Computed values

P6/mmm NdGa2(0001) on Cmcm NaAlF4(010)
functional: r2SCAN+rVV10
minimum distance across the interface d_min: 2.63 angstrom
interface dipole potential: 2.83 eV

tetragonal CuAlS₂(101) with a cubic ZrRh₃(110) overlayer
functional: r2SCAN+rVV10
minimum distance across the interface d_min: 2.24 angstrom
interface dipole potential: -0.716 eV

sodalite-type Ca₄Al₆O₁₃(100) with a hexagonal TaB₂(101̄2) overlayer
functional: r2SCAN+rVV10
minimum distance across the interface d_min: 1.97 angstrom
interface dipole potential: 1.04 eV

cubic Si(111) with a monoclinic Ga₂Se₃(010) overlayer, lattice match 4
functional: r2SCAN+rVV10
minimum distance across the interface d_min: 2.24 angstrom

cubic CdTe(110) with a cubic LaCd(110) overlayer
functional: r2SCAN+rVV10
minimum distance across the interface d_min: 2.89 angstrom
interface dipole potential: -0.923 eV

P4132 Ta3Al2C(100) on P-3m1 Hf2N2S(01-11)
functional: r2SCAN+rVV10
minimum distance across the interface d_min: 1.97 angstrom
interface dipole potential: 0.0331 eV

Fm-3m Ca(100) on Pnma Ca2Sn(001)
functional: r2SCAN+rVV10
minimum distance across the interface d_min: 3.16 angstrom
interface dipole potential: 0.0757 eV

cubic Bi₄Si₃O₁₂(100) with a cubic Rb₂O(100) overlayer
functional: r2SCAN+rVV10
minimum distance across the interface d_min: 2.72 angstrom

cubic Si(100) with a tetragonal Pd₄Se(001) overlayer
functional: r2SCAN+rVV10
minimum distance across the interface d_min: 2.33 angstrom
interface dipole potential: 0.134 eV

tetragonal Ba₂ZrO₄(001) with an orthorhombic IrSi(101) overlayer
functional: r2SCAN+rVV10
minimum distance across the interface d_min: 1.72 angstrom
interface dipole potential: 4.34 eV

Fm-3m Au(111) on P63/mmc InSe(0001)
functional: r2SCAN+rVV10
minimum distance across the interface d_min: 2.73 angstrom
interface dipole potential: 0.692 eV

cubic Cu₃VS₄(110) with a L21 Co₂FeSi(110) overlayer
functional: r2SCAN+rVV10
minimum distance across the interface d_min: 2.26 angstrom
interface dipole potential: 0.954 eV

Ruddlesden-Popper Ba₂ZrS₄(001) with a fluorite-type DyH₂(110) overlayer
functional: r2SCAN+rVV10
minimum distance across the interface d_min: 2.64 angstrom
interface dipole potential: -0.538 eV

orthorhombic BaCu₂Se₂(100) with an α-Al(110) overlayer, lattice match 2
functional: r2SCAN+rVV10
minimum distance across the interface d_min: 2.36 angstrom
interface dipole potential: -0.160 eV

Fd-3m SrPd2(100) on P63mc InN(10-10)
functional: r2SCAN+rVV10
minimum distance across the interface d_min: 2.40 angstrom
interface dipole potential: -2.05 eV

palmierite-type Ba₃V₂O₈(0001) with a fcc Au(111) overlayer
functional: r2SCAN+rVV10
minimum distance across the interface d_min: 3.19 angstrom
interface dipole potential: 1.48 eV